DFT results

formula	symmetry	system	theory	remark	formation energy [eV]
Ge2SSe	Pmn21, No. 31	neutral Ge-on-Se antisite (Ge_Se), 32-atom cell, from the pure elements	MACE-MPA-0 (machine-learned potential)	doubtful: it includes the strain energy of another functional's geometry	1.69